DFT results

Calculations on Pt on Si's site in 3C-SiC [F-43m] (3C polytype, charge -1, spin 3/2, about Td symmetry, nucleus: Si with 4 C at 1.87 to 1.89 Å, 6.17 Å from the atom with the most spin, mean of 12 alike) with PBEsol on HSE06 geometries (remark: the isotropic part lacks core polarization) yield a ²⁹Si isotropic hf coupling (A_xx + A_yy + A_zz)/3 of -0.45 MHz and a b(²⁹Si) (A∥ = a + 2b) of -0.32 MHz.